| compound | symmetry | method | base-10 logarithm of the Kondo temperature in K | probability of the Ce 4f⁰ configuration (Kondo model) [%] | mean hybridisation ⟨Δ_4f⟩ from −3 to 0 eV relative to E_F [meV] |
|---|---|---|---|---|---|
| CeNi4In | F-43m | PBEsol | 3.9 | 44 | 275 |
| Ce2In4SnBi | I4/mmm | PBEsol | 2.0 | 3 | 80 |